With DFT-r2SCAN, we obtain for a neutral As-on-Sb antisite (site 2 of 4) in GaAl7As4Sb4 [P1] (32-atom cell, from the pure elements) a formation energy E_f of -0.7 eV. Calculations on B2 AlCo [Pm-3m] with DFT-PBE (remark: doubtful) yield a volume of 12 Å3/atom. With WC, we obtain for a 2D sheet of BiSbTe3 (biaxially strained in-plane by +0.8%) an ionization energy of 5.2 eV. With DFT (LDA), we obtain for the WMo2CrN4 (11-20) surface [P-3m1] (d_slab = 4.2 Å) (remark: doubtful) a mean NN distance of 2.002 Å, a slab thickness between the outermost nuclei of 2.690 Å and a minimum distance between any two atoms of 1.922 Å.